Calculated properties

Compound & System & Method & Remark & Result \\
\hline
reaction SiH(NH$_2$)$_2$(NHSiH$_3$) + H$_3$PO$_4$ → SiH$_3$(NH$_2$) + P(O)(OH)$_2$(OSiH(NH$_2$)$_2$) in water & undissociated molecules at 1 mol/L in pure water, no explicit solvent & PBE0-D3(BJ)/SMD//B3LYP-D4 & checked against only a few measurements & free energy of reaction ΔG$_r$ (T = 25 °C) -60.4 kJ mol⁻¹ \\
conversion of H$_3$PO$_4$ and Ga(OH)$_2$(PH$_2$)(H$_2$O) to P(O)(OH)$_2$(OGa(OH)$_2$(H$_2$O)) and PH$_3$ in aqueous medium & undissociated molecules at 1 mol/L in pure water, no explicit solvent & DLPNO-CCSD(T)/CBS//B3LYP-D4 plus ωB97M-V/SMD solvation & checked against only a few measurements & free energy of reaction ΔG$_r$ (T = 25 °C) -52.4 kJ mol⁻¹ \\
conversion of H$_2$O + Si(OH)$_3$(OSiF$_2$(OH)) to SiF$_2$(OH)$_2$ + Si(OH)$_4$ in water & undissociated molecules at 1 mol/L in pure water, no explicit solvent & DLPNO-CCSD(T)/CBS//B3LYP-D4 plus ωB97M-V/SMD solvation & checked against only a few measurements & free energy of reaction ΔG$_r$ (T = 25 °C) -0.2 kJ mol⁻¹ \\
conversion of HCl and Ga(OH)$_2$(AsH$_2$)(H$_2$O) to AsH$_3$ and GaCl(OH)$_2$(H$_2$O) in an aqueous medium & undissociated molecules at 1 mol/L in pure water, no explicit solvent & PBE0-D3(BJ)/SMD//B3LYP-D4 & checked against only a few measurements & free energy of reaction ΔG$_r$ (T = 25 °C) -62.6 kJ mol⁻¹ \\
conversion of HF and Si(OH)$_3$(SiH$_3$) to SiF(OH)$_3$ and SiH$_4$ in an aqueous medium & undissociated molecules at 1 mol/L in pure water, no explicit solvent & LC-ωPBE-D3(BJ)/SMD//B3LYP-D4 & checked against only a few measurements; the continuum hydrates HF too weakly & free energy of reaction ΔG$_r$ (T = 25 °C) -148.9 kJ mol⁻¹ \\
conversion of HF and SiH$_2$F(GeH$_3$) to SiHF$_2$(GeH$_3$) and H$_2$ in an aqueous medium & undissociated molecules at 1 mol/L in pure water, no explicit solvent & r2SCAN-D4/SMD//B3LYP-D4 & checked against only a few measurements; the continuum hydrates HF too weakly & free energy of reaction ΔG$_r$ (T = 25 °C) -116.4 kJ mol⁻¹ \\
the aqueous reaction HF + Si(GeH3)2(SiH3)(SiH2OH) → SiH2F(OH) + SiH(GeH3)2(SiH3) & undissociated molecules at 1 mol/L in pure water, no explicit solvent & ωB97M-V/SMD//B3LYP-D4 & checked against only a few measurements; the continuum hydrates HF too weakly & free energy of reaction ΔG$_r$ (T = 25 °C) -137.3 kJ mol⁻¹; Δ$_r$E (electronic) -127.4 kJ mol⁻¹ \\
conversion of NH$_3$ and Si(OH)(NHSiH$_3$)$_3$ to SiH$_3$(NH$_2$) and Si(OH)(NH$_2$)(NHSiH$_3$)$_2$ in an aqueous medium & undissociated molecules at 1 mol/L in pure water, no explicit solvent & LC-ωPBE-D3(BJ)/SMD//B3LYP-D4 & checked against only a few measurements & free energy of reaction ΔG$_r$ (T = 25 °C) 15.8 kJ mol⁻¹ \\
conversion of SiF$_3$(SnH$_3$) and H$_2$O to SiF$_3$(OH) and SnH$_4$ in an aqueous medium & undissociated molecules at 1 mol/L in pure water, no explicit solvent & DLPNO-CCSD(T)/CBS//B3LYP-D4 plus ωB97M-V/SMD solvation & checked against only a few measurements & free energy of reaction ΔG$_r$ (T = 25 °C) -97.0 kJ mol⁻¹ \\
reaction producing ScFCl(OH)(H$_2$O) plus Sc(OH)$_3$(H$_2$O) from Sc(OH)$_2$(OScF(OH)(H$_2$O))(H$_2$O) and HCl in aqueous medium & undissociated molecules at 1 mol/L in pure water, no explicit solvent & DLPNO-CCSD(T)/CBS//B3LYP-D4 plus ωB97M-V/SMD solvation & checked against only a few measurements & free energy of reaction ΔG$_r$ (T = 25 °C) -27.5 kJ mol⁻¹ \\
aqueous reaction HF + H13FSi9 (SMILES F[Si]12[SiH2][SiH]3[SiH2][SiH]([SiH2][SiH]1[SiH2]3)[SiH2]2) → H14F2Si9 (SMILES F[Si]1(F)[SiH2][SiH]2[SiH2][SiH]([SiH3])[SiH2][SiH]1[SiH2]2) & undissociated molecules at 1 mol/L in pure water, no explicit solvent & ωB97M-V/SMD//B3LYP-D4 & checked against only a few measurements; the continuum hydrates HF too weakly & free energy of reaction ΔG$_r$ (T = 25 °C) -106.0 kJ mol⁻¹; Δ$_r$E (electronic) -135.0 kJ mol⁻¹ \\
the aqueous reaction CH3COOH + Ga(OH)2(NHGa(OH)2(H2O))(H2O) → Ga(OH)2(OC(O)(CH3))(H2O) + Ga(OH)2(NH2)(H2O) & undissociated molecules at 1 mol/L in pure water, no explicit solvent & PBE0-D3(BJ)/SMD//B3LYP-D4 & checked against only a few measurements & free energy of reaction ΔG$_r$ (T = 25 °C) -24.8 kJ mol⁻¹ \\
conversion of HF and SiHF$_2$(SiH$_3$) to SiHF$_3$ and SiH$_4$ in an aqueous medium & undissociated molecules at 1 mol/L in pure water, no explicit solvent & ωB97M-V/C-PCM//B3LYP-D4 & checked against only a few measurements & free energy of reaction ΔG$_r$ (T = 25 °C) -158.4 kJ mol⁻¹ \\
conversion of NH$_2$OH and Si(NH$_2$)$_3$(NHSiH$_3$) to Si(NH$_2$)$_3$(ONH$_2$) and SiH$_3$(NH$_2$) in an aqueous medium & undissociated molecules at 1 mol/L in pure water, no explicit solvent & LC-ωPBE-D3(BJ)/SMD//B3LYP-D4 & checked against only a few measurements & free energy of reaction ΔG$_r$ (T = 25 °C) -22.6 kJ mol⁻¹ \\
conversion of H$_3$PO$_4$ and Ge(OH)$_2$(SiH$_3$)$_2$ to P(O)(OH)$_2$(OGe(OH)$_2$(SiH$_3$)) and SiH$_4$ in aqueous medium & undissociated molecules at 1 mol/L in pure water, no explicit solvent & LC-ωPBE-D3(BJ)/SMD//B3LYP-D4 & checked against only a few measurements & free energy of reaction ΔG$_r$ (T = 25 °C) -43.4 kJ mol⁻¹ \\
reaction Si(OH)(CH$_3$)$_2$(OSi(OH)$_3$) + HF → SiF(OH)(CH$_3$)$_2$ + Si(OH)$_4$ in aqueous solution & undissociated molecules at 1 mol/L in pure water, no explicit solvent & ωB97M-V/C-PCM//B3LYP-D4 & checked against only a few measurements & free energy of reaction ΔG$_r$ (T = 25 °C) -36.4 kJ mol⁻¹ \\
conversion of CH$_3$COOH and Si(OH)$_3$(NH$_2$) to Si(OH)$_3$(OC(O)(CH$_3$)) and NH$_3$ in aqueous medium & undissociated molecules at 1 mol/L in pure water, no explicit solvent & r2SCAN-D4/SMD//B3LYP-D4 & checked against only a few measurements & free energy of reaction ΔG$_r$ (T = 25 °C) -22.6 kJ mol⁻¹ \\
conversion of HCl + Sb(OH)$_2$(OSb(OH)$_2$) to SbCl(OH)$_2$ + Sb(OH)$_3$ in water & undissociated molecules at 1 mol/L in pure water, no explicit solvent & PBE0-D3(BJ)/SMD//B3LYP-D4 & checked against only a few measurements & free energy of reaction ΔG$_r$ (T = 25 °C) -55.9 kJ mol⁻¹ \\
conversion of H$_2$O and SiH$_3$(GeH$_3$) to H$_2$ and GeH$_2$(OH)(SiH$_3$) in an aqueous medium & undissociated molecules at 1 mol/L in pure water, no explicit solvent & LC-ωPBE-D3(BJ)/SMD//B3LYP-D4 & checked against only a few measurements & free energy of reaction ΔG$_r$ (T = 25 °C) 10.1 kJ mol⁻¹ \\
aqueous reaction H2O + [Si(OH)3(OB(OH)3)]⁻ → [B(OH)4]⁻ + Si(OH)4 & undissociated molecules at 1 mol/L in pure water, no explicit solvent & ωB97M-V/SMD//B3LYP-D4 & checked against only a few measurements & free energy of reaction ΔG$_r$ (T = 25 °C) 11.2 kJ mol⁻¹; Δ$_r$E (electronic) 32.0 kJ mol⁻¹ \\
conversion of Si(OH)$_2$(OSiH$_3$)(CH$_2$CH$_2$CH$_2$NH$_2$) and H$_2$O to Si(OH)$_3$(CH$_2$CH$_2$CH$_2$NH$_2$) and SiH$_3$(OH) in an aqueous medium & undissociated molecules at 1 mol/L in pure water, no explicit solvent & DLPNO-CCSD(T)/CBS//B3LYP-D4 plus ωB97M-V/SMD solvation & checked against only a few measurements & free energy of reaction ΔG$_r$ (T = 25 °C) 10.7 kJ mol⁻¹ \\
conversion of HCl and Si$_2$H$_6$ to SiH$_3$Cl and SiH$_4$ in an aqueous medium & undissociated molecules at 1 mol/L in pure water, no explicit solvent & LC-ωPBE-D3(BJ)/SMD//B3LYP-D4 & checked against only a few measurements & free energy of reaction ΔG$_r$ (T = 25 °C) -77.2 kJ mol⁻¹ \\
conversion of H$_2$O$_2$ and SiF$_2$(OH)(SiH$_3$) to H$_2$O and SiF$_2$(OH)(OSiH$_3$) in an aqueous medium & undissociated molecules at 1 mol/L in pure water, no explicit solvent & LC-ωPBE-D3(BJ)/SMD//B3LYP-D4 & checked against only a few measurements & free energy of reaction ΔG$_r$ (T = 25 °C) -526.9 kJ mol⁻¹ \\
conversion of H$_2$O$_2$ and GeF$_3$(SnH$_3$) to H$_2$O and GeF$_3$(OSnH$_3$) in an aqueous medium & undissociated molecules at 1 mol/L in pure water, no explicit solvent & LC-ωPBE-D3(BJ)/SMD//B3LYP-D4 & checked against only a few measurements & free energy of reaction ΔG$_r$ (T = 25 °C) -325.0 kJ mol⁻¹ \\